DFT results

PBEsol run on tetragonal LaNi₂Si₂ (P4/nmm) finished: volume per atom = 15.7 A^3/atom
PET-OMat-S (machine-learned potential) run on tetragonal CoPtNi₂ (I4/mmm) finished: volume per atom = 12.1 A^3/atom
HSE06 run on tetragonal GaSn₂Bi (I4̄2d) finished: volume per atom = 33.8 A^3/atom
r2SCAN run on tetragonal LaPtAs (I4₁md) finished: volume per atom = 22.7 A^3/atom
r2SCAN run on monoclinic NbW₄Mo (C2/m) finished: volume per atom = 16.1 A^3/atom
r2SCAN run on Pt3Al (Pm-3m) finished: volume per atom = 14.7 A^3/atom
r2SCAN run on Y2SnTe4 (C2/m) finished: volume per atom = 35.9 A^3/atom
LDA run on monoclinic As₄Se₃SBr₄ (Cm) finished: volume per atom = 24.7 A^3/atom
r2SCAN run on V2RhC (R3m) finished: volume per atom = 11.4 A^3/atom
WC run on MgGeSb2 (P3m1) finished: volume per atom = 32.4 A^3/atom
HSE06 run on monoclinic Al₂In₄N₄SbP (Cm) finished: volume per atom = 17.5 A^3/atom
LDA run on orthorhombic Ba₂Au₂Sn (Immm) finished: volume per atom = 28.3 A^3/atom
r2SCAN run on cubic Cr₃Ge (Pm3̄n) finished: volume per atom = 11.7 A^3/atom
HSE06 run on hexagonal NbAuIn (P6₃/mmc) finished: volume per atom = 18.7 A^3/atom
HSE06 run on Ba4Zn2N2SbAs (Pm) finished: volume per atom = 27.5 A^3/atom
PET-OMat-S (machine-learned potential) run on tetragonal Mg₂HgZnSe₄ (I4̄) finished: volume per atom = 27.0 A^3/atom